Calculated properties

Crystal  Symmetry  Theory  Remark  Mixing enthalpy with respect to R3 Sc2MnMoO6 and R3 In2MnMoO6 [meV atom⁻¹]
ScInMnMoO6  R3  rSCAN  doubtful: it includes the strain energy of another functional's geometry  -15.47